Within transition-state theory on HSE06-D3(BJ)//r2SCAN+rVV10, the reaction O-Si(NCO)3* + H2O → O-Si(NCO)2(OH)* + HNCO (co-reactant's ligand exchange; following O-H* + Si(NCO)4 → O-Si(NCO)3* + HNCO; the grafted Si is bonded to one O of the surface) on α-cristobalite SiO₂(101) surface with 4.9 single silanol groups/nm² (simulation box cross-sectional area: 1.63 nm2) (remark: r2SCAN+rVV10 missed its lab check on barriers) is found to have a log10 k for the surface reaction of the adsorbed reactant (k in s⁻¹, 300 °C) of 2.5 and a log10 k for the surface reaction of the adsorbed reactant (k in s⁻¹, 400 °C) of 3.7.